DFT results

formula & symmetry & system & theory & remark & result \\
\hline
monoclinic HfO$_2$ & - & Ca atom occupying a Hf lattice site adjacent to a Ta atom occupying a Hf lattice site, charge 0, spin 1/2, about C1 symmetry, nucleus: Hf with 7 O at 2.03 to 2.23 Å, 3.2 Å from the atom with the most spin & r2SCAN on HSE06 geometries & this charge is never the stable one & site spin magnetisation (Voronoi-cell integration) -0.003 electrons \\
4H-SiC & - & Mg atom occupying a Si lattice site adjacent to a C interstitial, 4H polytype, charge +1, spin 1/2, on the quasi-cubic site of Si, about Cs symmetry, nucleus: Si with 4 C at 1.88 to 1.91 Å, 2.39 Å from the atom with the most spin & PBEsol on HSE06 geometries & - & site spin magnetisation (Voronoi-cell integration) 0.042 electrons \\
monoclinic ZrO2 & P21/c & Ga on Zr's site, charge 0, spin 1/2, about C1 symmetry, nucleus: Zr with 7 O at 2.03 to 2.28 Å, 2.28 Å from the atom with the most spin & DD-PBE0 on HSE06 geometries & a lower, rearranged state exists & site spin magnetisation (Voronoi-cell integration) -0.011 electrons \\
wurtzite AlN & - & Ga atom occupying an Al lattice site adjacent to a N vacancy, charge +2, spin 1/2, about Cs symmetry, nucleus: Al with 4 N at 1.87 to 1.92 Å, 6.35 Å from the atom with the most spin, mean of 2 alike & r2SCAN on HSE06 geometries & - & site spin magnetisation (Voronoi-cell integration) 0.003 electrons \\
ZrHfO$_4$ & Pc & La atom occupying a Zr lattice site, polar orthorhombic phase, Hf and Zr in alternate (001) planes, charge +1, spin 1, about C1 symmetry, nucleus: Hf with 7 O at 2.02 to 2.27 Å, 8.31 Å from the atom with the most spin & HSE06 & a lower, rearranged state exists; the defect's images may have set the spin's place & site spin magnetisation (Voronoi-cell integration) 0.008 electrons; l = 1 component of the spin population in the atom's PAW sphere 0.003 electrons; d-orbital spin population in the atom's PAW sphere 0.003 electrons \\
diamond cubic Si & - & substitutional Se dopant adjacent to a Ni interstitial, charge +1, spin 1/2, about Cs symmetry, nucleus: Si with 4 Si at 2.35 to 2.36 Å, 7.89 Å from the atom with the most spin, mean of 2 alike & HSE06 & probably depends on the cell's size & site spin magnetisation (Voronoi-cell integration) 0.011 electrons; integrated s spin density inside the atomic PAW sphere 0.001 electrons; l = 1 component of the spin population in the atom's PAW sphere 0.002 electrons \\
3C-GaP & - & Cd atom occupying a Ga lattice site adjacent to an O atom occupying a P lattice site, charge -1, spin 1/2, about C3v symmetry, nucleus: P with 4 Ga at 2.36 to 2.40 Å, 2.4 Å from the atom with the most spin, mean of 6 alike & DD-PBE0 on HSE06 geometries & this charge is never the stable one; probably depends on the cell's size & site spin magnetisation (Voronoi-cell integration) 0.025 electrons \\
cubic GaAs & - & Fe interstitial, charge +1, spin 3/2, about C3v symmetry, nucleus: Ga with 4 As at 2.41 to 2.53 Å and 1 Fe at 2.56 Å, 2.56 Å from the atom with the most spin, mean of 3 alike & HSE06 & - & site spin magnetisation (Voronoi-cell integration) -0.004 electrons; integrated s spin density inside the atomic PAW sphere -0.003 electrons; l = 1 component of the spin population in the atom's PAW sphere -0.002 electrons; d-orbital spin population in the atom's PAW sphere -0.003 electrons \\
tetragonal rutile SnO$_2$ & - & Nb atom occupying a Sn lattice site adjacent to a Zn atom occupying a Sn lattice site, charge 0, spin 1/2, about Cs symmetry, nucleus: Sn with 6 O at 2.05 to 2.07 Å, 4.8 Å from the atom with the most spin, mean of 2 alike & DD-PBE0 on HSE06 geometries & - & site spin magnetisation (Voronoi-cell integration) 0.000 electrons \\
Ge-I & - & substitutional Si dopant adjacent to a H interstitial, at the measured lattice, charge 0, spin 1/2, about C3v symmetry, nucleus: Ge with 4 Ge at 2.44 to 2.45 Å, 7.66 Å from the atom with the most spin, mean of 3 alike & PBEsol on HSE06 geometries & this charge is never the stable one; probably depends on the cell's size & site spin magnetisation (Voronoi-cell integration) 0.007 electrons \\